Simulation summary

When hexagonal Al2 Cu1 Ir1 [P-6m2, hexagonal] (on the lattice of NiCuAl2) is calculated with SOGGA11, the density of states within about 0.2 eV of the Fermi level is 0.534 states/eV per atom, the Drude plasma energy (mean over directions) is 6.563 eV, the Drude plasma energy (in the basal plane) is 5.710 eV, the Drude plasma energy (along c) is 8.002 eV, the resistivity times mean free path, ρλ (mean over directions) is 8.165 10⁻¹⁶ Ω m² and the resistivity times mean free path, ρλ (in the basal plane) is 9.137 10⁻¹⁶ Ω m².
When tetragonal Ge3 Ni1 Sr1 [I4mm, tetragonal] is calculated with GGA-PBEsol, the density of states within about 0.2 eV of the Fermi level is 0.330 states/eV per atom, the shear modulus (Hill average) is 45.29 GPa, the Young's modulus (Hill average) is 115.4 GPa, the elastic constant C11 is 134.1 GPa, the elastic constant C12 is 60.02 GPa and the elastic constant C13 is 59.00 GPa.
When Au6InSn [Fm-3m] is calculated with rev-vdW-DF2, the density of states within about 0.2 eV of the Fermi level is 0.335 states/eV per atom.
We ran SCC-DFTB (tight binding) on metallic silver (+2% uniaxial strain along [110]) and found that its density of states within about 0.2 eV of the Fermi level is 0.339 states/eV per atom, its mean Fermi velocity is 11.66 10⁵ m/s, its energy relative to the unstrained cell is 1.070 meV/atom and its uniaxial stress, positive in tension is 0.911 GPa.
When tetragonal Ag1 Al1 Pd1 Pt1 [P4mm, tetragonal] is calculated with HSE06, the density of states within about 0.2 eV of the Fermi level is 0.212 states/eV per atom and the mean Fermi velocity is 11.89 10⁵ m/s.
We ran r²SCAN on Sr4Zn [Pm-3m] (remark: doubtful) and found that its density of states within about 0.2 eV of the Fermi level is 1.570 states/eV per atom.
When monoclinic Li1 Mg2 [C2/c, monoclinic] is calculated with r²SCAN, the density of states within about 0.2 eV of the Fermi level is 0.407 states/eV per atom, the Drude plasma energy (mean over directions) is 6.486 eV and the resistivity times mean free path, ρλ (mean over directions) is 11.51 10⁻¹⁶ Ω m².
When orthorhombic Ru7 Ti1 [Fmm2, orthorhombic] is calculated with LDA, the density of states within about 0.2 eV of the Fermi level is 0.915 states/eV per atom.
When cubic wolfram [Pm-3n, cubic] (-2.4% biaxial strain in the (110) plane) is calculated with MS2, the density of states within about 0.2 eV of the Fermi level is 0.317 states/eV per atom.
We ran r²SCAN on SbSO [I4/mmm] (-1% uniaxial strain along [110]) and found that its density of states within about 0.2 eV of the Fermi level is 0.054 states/eV per atom, its energy relative to the unstrained cell is 1.099 meV/atom and its uniaxial stress, positive in tension is -2.024 GPa.
We ran SCAN on rhombohedral Se3 Si2 [R-3m, rhombohedral] (on the lattice of Ge2Se3) and found that its density of states within about 0.2 eV of the Fermi level is 0.249 states/eV per atom.
When orthorhombic In2 Rh1 [Cmc21, orthorhombic] (-1.5% uniaxial strain along [001]) is calculated with r²SCAN, the density of states within about 0.2 eV of the Fermi level is 0.417 states/eV per atom, the energy relative to the unstrained cell is 0.952 meV/atom and the uniaxial stress, positive in tension is -0.894 GPa.
When tetragonal Co3 Ir1 Nb4 [I4/mmm, tetragonal] is calculated with HSE06, the density of states within about 0.2 eV of the Fermi level is 0.761 states/eV per atom.
When cubic Ga1 Ge1 Ru1 [F-43m, cubic] is calculated with GGA-PBEsol, the density of states within about 0.2 eV of the Fermi level is 0.568 states/eV per atom, the mean Fermi velocity is 6.958 10⁵ m/s, the shear modulus (Hill average) is 20.62 GPa, the Young's modulus (Hill average) is 58.98 GPa, the elastic constant C11 is 160.6 GPa and the elastic constant C12 is 131.3 GPa.
We ran HSE06 on orthorhombic Ir5 Ta1 [Cmmm, orthorhombic] (-0.75% biaxial strain in the (001) plane) and found that its density of states within about 0.2 eV of the Fermi level is 0.384 states/eV per atom, its energy relative to the unstrained cell is 3.466 meV/atom and its mean in-plane stress, positive in tension is -5.245 GPa.
We ran WC on diamond cubic elemental tin (+4.5% shear strain between [110] and [001]) and found that its density of states within about 0.2 eV of the Fermi level is 0.088 states/eV per atom.
When rhombohedral Ca1 Pd2 Sn1 [R-3m, rhombohedral] is calculated with r²SCAN, the density of states within about 0.2 eV of the Fermi level is 0.476 states/eV per atom, the mean Fermi velocity is 7.347 10⁵ m/s, the Drude plasma energy (mean over directions) is 6.411 eV, the Drude plasma energy (in the basal plane) is 7.014 eV, the Drude plasma energy (along c) is 4.991 eV and the resistivity times mean free path, ρλ (mean over directions) is 10.70 10⁻¹⁶ Ω m².
When SrAlGa4 [P6/mmm] (on the lattice of SrMgGa4) is calculated with HISS, the density of states within about 0.2 eV of the Fermi level is 0.317 states/eV per atom.
When orthorhombic Ni5 Zr1 [Cmmm, orthorhombic] (+1.6% uniaxial strain along [010], other dimensions held) is calculated with r²SCAN+SOC, the density of states within about 0.2 eV of the Fermi level is 1.022 states/eV per atom, the energy relative to the unstrained cell is 2.424 meV/atom and the uniaxial stress, positive in tension is 3.889 GPa.
When tetragonal Ag1 Al4 [I4/mmm, tetragonal] is calculated with r²SCAN (remark: doubtful), the density of states within about 0.2 eV of the Fermi level is 0.304 states/eV per atom.
When tetragonal La2 Mg1 [I4/mmm, tetragonal] is calculated with WC, the density of states within about 0.2 eV of the Fermi level is 1.165 states/eV per atom, the mean Fermi velocity is 3.525 10⁵ m/s, the Drude plasma energy (mean over directions) is 4.395 eV, the Drude plasma energy (in the basal plane) is 4.748 eV, the Drude plasma energy (along c) is 3.587 eV and the resistivity times mean free path, ρλ (mean over directions) is 11.73 10⁻¹⁶ Ω m².
When rhombohedral C1 N3 Zr4 [R-3m, rhombohedral] (+4.5% shear strain between [0001] and [1-100]) is calculated with HSE06, the density of states within about 0.2 eV of the Fermi level is 0.248 states/eV per atom, the energy relative to the unstrained cell is 14.52 meV/atom and the shear stress is 8.469 GPa.
We ran OFR2 on orthorhombic Mn5 Si1 [Cmmm, orthorhombic] and found that its density of states within about 0.2 eV of the Fermi level is 1.099 states/eV per atom, its spin polarisation near the Fermi level is 43.47 % and its largest spin moment on one atom is 2.275 μB.
We ran GW (G0W0 from PBE) on L12 titanium trialuminide (+1% uniaxial strain along [110]) and found that its density of states within about 0.2 eV of the Fermi level is 0.621 states/eV per atom and its mean Fermi velocity is 5.226 10⁵ m/s.
When trigonal Ti4 W5 [P-3m1, trigonal] is calculated with rMS-RPBEl, the density of states within about 0.2 eV of the Fermi level is 1.299 states/eV per atom.
When orthorhombic Ag4 In3 La2 Zn1 [Amm2, orthorhombic] (+4.5% shear strain between [100] and [010]) is calculated with HSE12 (remark: doubtful), the density of states within about 0.2 eV of the Fermi level is 0.462 states/eV per atom.
We ran GGA-PBEsol on rhombohedral As2 In4 N1 P1 [R3m, rhombohedral] (-1% uniaxial strain along [1-100]) and found that its density of states within about 0.2 eV of the Fermi level is 0.098 states/eV per atom, its energy relative to the unstrained cell is 0.480 meV/atom and its uniaxial stress, positive in tension is -0.666 GPa.
We ran HSE06 on PdSi2 [I4/mcm] and found that its density of states within about 0.2 eV of the Fermi level is 0.293 states/eV per atom.
When hexagonal tantalum(III) nitride [P-62m, hexagonal] (+1.6% biaxial strain in the (0001) plane) is calculated with HISS+SOC, the density of states within about 0.2 eV of the Fermi level is 0.063 states/eV per atom, the energy relative to the unstrained cell is 13.71 meV/atom and the mean in-plane stress, positive in tension is 12.06 GPa.
When NbVW [I4mm] is calculated with WC, the density of states within about 0.2 eV of the Fermi level is 1.070 states/eV per atom and the mean Fermi velocity is 4.369 10⁵ m/s.
When tetragonal Au1 In4 Sb5 [I-4, tetragonal] (on the lattice of In4GaSb5) is calculated with HSE06, the density of states within about 0.2 eV of the Fermi level is 0.423 states/eV per atom.
When HfAl2Si [I-4m2] is calculated with r²SCAN, the density of states within about 0.2 eV of the Fermi level is 0.229 states/eV per atom, the mean Fermi velocity is 5.281 10⁵ m/s, the Drude plasma energy (mean over directions) is 3.475 eV, the Drude plasma energy (in the basal plane) is 3.714 eV, the resistivity times mean free path, ρλ (mean over directions) is 25.76 10⁻¹⁶ Ω m² and the resistivity times mean free path, ρλ (in the basal plane) is 23.23 10⁻¹⁶ Ω m².